Compound & Case & Functional & Remark & O 1s binding energy shift without final-state effects, relative to the O average in the defect-free film [eV] & Initial-state contribution to the O 1s binding energy shift, referenced to the same atom with no defect present [eV] \\
\hline
InGaZnO4 (amorphous, low density, 5.53 g/cm³) & O atom (bonded to 2 In and 1 Ga; 3.53 Å from the defect) at interstitial H (charge +1; as a hydroxyl; nearest metals In at 2.6 Å, Zn at 2.7 Å, In at 2.8 Å, Ga at 3.0 Å and In at 3.1 Å) & r²SCAN & not checked against measurements; a learned potential made the glass; without the cell's charged background, about 0.2 eV higher per unit of positive charge; with the core hole its sign may differ & -0.43 & 0.00 \\